reactant complex of the gas-phase ligand exchange Sb(N(CH3)2)3 + BH3 → SbH(N(CH3)2)2 + BH2N(CH3)2, singlet state; ωB97X-D3(BJ); Sb-N distance (bond that the reaction breaks): 2.15 Å; Sb-N Mayer bond order (bond that the reaction breaks): 0.64; B-H distance (bond that the reaction breaks): 1.23 Å; B-H Mayer bond order (bond that the reaction breaks): 0.90; Sb-H distance (bond that the reaction forms): 2.66 Å; Sb-H Mayer bond order (bond that the reaction forms): 0.06
gas-phase protolysis Sb(N(CH3)2)3 + HI → Sb(N(CH3)2)2I + HN(CH3)2; ωB97X-D3(BJ); Sb-N distance (reacting bond in the first reactant): 2.01 Å; Sb-N Mayer bond order (reacting bond in the first reactant): 0.89; Hirshfeld charge on the Sb in the first reactant: 0.45 e; H-I distance (reacting bond in the second reactant): 1.61 Å; H-I Mayer bond order (reacting bond in the second reactant): 0.99